First-principles data

YScB4 [Pmmm] was studied in DFT (LDA) (remark: doubtful: it includes the strain energy of another functional's geometry), where its energy of mixing from YB2 and ScB2 in the P6/mmm structure equals 30.17 meV/atom.